Simulation summary

DD-PBE0 on HSE06 geometries run on monoclinic HfO2, Sr_Hf-V_O, charge state +1, total spin 1/2, O site with CN = 3 (avg. O–Hf 2.08 Å), point group ≈ C1 (remark: this charge is never the stable one) finished: net spin on all the Hf atoms = -0.03 electrons, net spin on all the O atoms = 1.02 electrons, net spin on all the Sr atoms = 0.01 electrons
optB88-vdW//rev-vdW-DF2 run on CH3CHOH/Rh(111) with 1.9 EtCp nm⁻² preadsorbed, slab cell with a surface area of 1.57 nm² (remark: the same calculation in rev-vdW-DF2 missed its lab check on clean surfaces) finished: formation energy (against CH4(g), H2O(g) and H2(g)) = 1.42 eV
r2SCAN+rVV10 run on Si0.5Ge0.5(100)-(2×1) with the dangling bond of every dimer atom saturated by one H, Si atom (in SiH3; bonded to 3 H, and to Si of the surface) of the adsorbed product of the step Si-H* + SiH3(NiPr2) → Si-SiH3* + HNiPr2, coverage 0.82 × 10¹⁴ cm⁻² (remark: one random arrangement of the alloy; the product may have lower forms) finished: bond length Si-H = 1.49 Å, bond length Si-Si (to the surface) = 2.33 Å, height above the adsorbate-free surface's top heavy atom = 2.2 Å
HSE06 ΔSCF on r2SCAN+rVV10 geometries run on GaN(10-10) with one NH2 adsorbed at each top-layer Ga site and one H at each top-layer N site, Hf atom (bonded to 4 Cl, and to 2 N of the surface) of intact adsorbed HfCl4, coverage 1.01 × 10¹⁴ cm⁻² (remark: its lab check passed, but had no case like this; its calibration, in a metal, may not carry over; less sure for a transition metal in a compound) finished: core-level Hf 4f7/2 binding energy (from the vacuum level of the adsorbate-free surface, calibrated to one measured line) = 21.12 eV
HSE06 run on beta-Ga2O3 (No. 12), Au_Ga, charge-neutral, on the Ga(oct) sublattice finished: distance from Au to O (the 2 nearest O) = 1.99 Å, stretching force constant between Au and O (the 2 nearest O) = 15.1 eV/Å², distance from Au to O (the 3rd nearest O) = 2.01 Å, stretching force constant between Au and O (the 3rd nearest O) = 13.4 eV/Å², distance from Au to O (the 4th nearest O) = 2.03 Å, stretching force constant between Au and O (the 4th nearest O) = 12.0 eV/Å²
rev-vdW-DF2 run on β-Si3N4(0001) with 6.0 NH2 and 6.0 NH per nm², band of the N-C stretch of CH3 bonded to N (mixed with the N-C stretch of CH2 bonded to C and N; C-C stretch of CH3 bonded to C; one mode per cell) at the reacting site after the step N-Hf(NH2)(NEtMe)2* + NH3 → N-Hf(NH2)2(NEtMe)* + HNEtMe (earlier: Hf(NEtMe)4 binds at N-H and loses NEtMe as HNEtMe, then NH3 replaces the grafted group's NEtMe with NH2, releasing HNEtMe), 1.5 nm² cell (remark: such values missed their lab check in r2SCAN+rVV10; the product may have lower forms) finished: harmonic wavenumber = 1105 cm-1
optB86b-vdW run on a bilayer of α-In2Se3-type In2S3 (fourfold side down) on α-In2Se3-type In2S3 (fourfold side up) in AcBbA AbBcA stacking, under a vertical pressure of 2 GPa, sites lettered from the bottom, anions in capitals (remark: not checked against measurements; a layer's own planes slip at some shifts, so it may keep its form only by symmetry) finished: energy (enthalpy) relative to AcBbA BcCaB stacking = 211.47 meV per unit cell, interlayer spacing between the facing atomic planes = 3.396 Å
ωB97M-V/SMD//B3LYP-D4 run on the second transition state in the aqueous cleavage of the Si-H bond of SiH(SiH3)2-H (a cluster model of silicon) by F⁻, 6 further explicit waters, etchant at 1 mol/L, associative path; at this point: Si-H breaks and H transfer finished: Si-H Wiberg bond order (bond to the leaving group) = 0.17, intrinsic atomic orbital charge on the central Si = 0.64 e, intrinsic atomic orbital charge on the leaving H = -0.23 e